DFT results

compound	space group	theory	magnetization M [μB per atom]
Mo2Nb3	P-3m1	r2SCAN+rVV10	0.00